{"compound": "Si vacancy on the Pd-terminated (10-11) surface of Fe2P-type Pd2Si", "system": "bulk-truncated surface, most stable termination", "method": "DFT (r2SCAN)", "remark": "not checked against measurements; a lower path may exist; a lower form of the defect may exist; the crystal distorts easily, so it may depend on the cell", "unstable-mode frequency at the saddle point, across [010] (magnitude) [THz]": 3.3}
{"compound": "the Co adatom on Si-terminated fluorite CoSi2(311)", "system": "ideal cut, lowest-energy termination", "method": "DFT (r2SCAN)", "remark": "not checked against measurements; its lowest form is Si vacancy plus Si adatom plus Co adatom; a lower path may exist; this ideal face wouldn't be stable in equilibrium", "unstable-mode frequency at the saddle point, across [0-11] (magnitude) [THz]": 3.2}